Calculated properties

Compound, Space group, System, Method, Remark, Result, experiment
Co3 Cu2 Ni1, C2/m, -, PBEsol, doubtful: it includes the strain energy of another functional's geometry, energy of formation 0.1 eV per atom, -
θ-Al₂Cu, I4/mcm, -, PBEsol, doubtful: it includes the strain energy of another functional's geometry, energy of formation -0.2 eV per atom, formation enthalpy = -40.2 kJ/mol (θ)
Ni1 Si1 V1, F-43m, -, optB88-vdW, -, net moment 0.3 μB per atom, -
Se5 Sn3 Te1, -, atomically thin sheet, PBEsol, doubtful, mean electron mass 0.30 electron masses, -